DFT results

We ran PBEsol ΔSCF on r²SCAN+rVV10 geometries on a C atom (in C4H12NSi; bonded to 3 H and N; one of 2 alike) of the adsorbed product of the step O-H* + SiMe2(NMe2)2 → O-SiMe2(NMe2)* + HNMe2 on hydroxyl-covered monoclinic HfO2(-111) with OH densities of 2.3 nm⁻² (terminal) and 2.3 nm⁻² (bridging) (coverage 0.76 per nm²) (remark: its lab check passed, but had no case like this; the product may have lower forms) and found that its C 1s core-level binding energy (CLBE, from the surface's pre-adsorption vacuum level, aligned to one measured peak) is 290.43 eV.
When a C atom (in C3H7Cl2Si; bonded to 3 H and C) of the adsorbed product of the step O-H* + Si(nPr)Cl3 → O-Si(nPr)Cl2* + HCl on hydroxylated α-cristobalite SiO2(101) (single silanols, 4.9 OH/nm²) (coverage 0.61 per nm²) is calculated with HSE06 ΔSCF on r²SCAN+rVV10 geometries (remark: its lab check passed, but had no case like this; the product may have lower forms), the C 1s core-level binding energy (CLBE, from the surface's pre-adsorption vacuum level, aligned to one measured peak) is 290.16 eV.
We ran PBEsol ΔSCF on r²SCAN+rVV10 geometries on a C atom (bonded to 3 H and N; C-N 1.47 Å; one of 5 alike) of intact adsorbed ZrCp(NMe2)3 on clean α-Al2O3(0001) surface (coverage 0.73 per nm²) (remark: its lab check passed, but had no case like this; partly dissociated, with a bond stretched by over 18%; at best metastable, as a reacted form is lower) and found that its C 1s core-level binding energy (CLBE, from the surface's pre-adsorption vacuum level, aligned to one measured peak) is 290.43 eV.
We ran RPBE ΔSCF on r²SCAN+rVV10 geometries on a C atom (bonded to 3 H and C; one of 4 alike) of intact adsorbed Si(OEt)4 on clean Mo(110) (coverage 0.89 per nm²) (remark: its lab check passed, but had no case like this; partly dissociated, with a bond stretched by over 18%; the hole is probably overscreened in this small cell; a charge-transfer final state, so the main line may lie higher) and found that its binding energy of the C 1s photoemission line (zero at the Fermi level, calibrated using one measured line) is 285.73 eV.
When a C atom (bonded to 3 H and N; one of 10 alike) of intact adsorbed Ta(NMe2)5 on O(2×2)/Ru(0001) surface with hcp-site O at 1/4 ML coverage (coverage 0.99 per nm²) is calculated with PBEsol ΔSCF on r²SCAN+rVV10 geometries (remark: its lab check passed, but had no case like this; the hole is probably overscreened in this small cell), the binding energy of the C 1s photoemission line (zero at the Fermi level, calibrated using one measured line) is 285.56 eV.
We ran r²SCAN ΔSCF on r²SCAN+rVV10 geometries on a C atom (in C5H9O2; bonded to 3 H and C; one of 2 alike) of reacted acetylacetone (enol) (turned into C5H9O2 (with H from the slab, on Si)) on H–Si(111) (one Si–H bond per top-layer atom) (coverage 0.87 per nm²) (remark: other products may be lower) and found that its C 1s core-level binding energy (CLBE, from the surface's pre-adsorption vacuum level, aligned to one measured peak) is 289.37 eV.
We ran r²SCAN ΔSCF on r²SCAN+rVV10 geometries on a C atom (bonded to H, 2 C and Co; one of 5 alike) of intact adsorbed CoCp(CO)2 on clean RuAl(110) (coverage 1.00 per nm²) (remark: its lab check passed, but had no case like this) and found that its binding energy of the C 1s photoemission line (zero at the Fermi level, calibrated using one measured line) is 284.47 eV.
When a C atom (bonded to O and Co, and to Rh of the surface; one of 2 alike) of intact adsorbed CoCp(CO)2 on clean Rh(111) (coverage 1.01 per nm²) is calculated with r²SCAN ΔSCF on r²SCAN+rVV10 geometries (remark: its lab check passed, but had no case like this; at best metastable, as a reacted form is lower), the binding energy of the C 1s photoemission line (zero at the Fermi level, calibrated using one measured line) is 285.61 eV.